amorphous Si3N4 with 4.3 F and 4.3 NH per nm², reaction F* + aniline → NHPh* + HF, 1.16 nm² cell by optB88-vdW//r2SCAN+rVV10 (remark: not checked against measurements; its edge-sharing tetrahedra may be unusually reactive; one patch of a glass that a learned potential made; the slab has a lower form) → energy change of reaction from isolated reactants to adsorbed products 0.39 eV, overall reaction energy, separated reactants to separated products 0.65 eV, product desorption energy 0.26 eV